DFT results

According to r2SCAN+rVV10, the band of the rock of CH3 bonded to C (mixed with the N-C stretch of CH2 bonded to C and N; C-C stretch of CH3 bonded to C; the lower in wavenumber of 2 such; one mode per cell) at the reacting site before the step O-H* + (O)2Hf(NEtMe)2* → (O)3Hf(NEtMe)* + HNEtMe (earlier: Hf(NEtMe)4 binds at O-H and loses NEtMe as HNEtMe, then the grafted group loses NEtMe as HNEtMe to another O-H) on amorphous SiO$_{2}$ with 4.1 OH/nm² (cell area 1.5 nm²) (remark: such values missed their lab check in r2SCAN+rVV10; one small patch, and a learned potential made the glass) has a harmonic wavenumber of 885 cm-1 and a harmonic wavenumber with D in place of H of 719 cm-1.